Computed values

Nb<sub>2</sub>TaCP<sub>2</sub> (Cm) by GGA-PBE → avg. NN distance at the P site (6 neighbors) 2.525 Å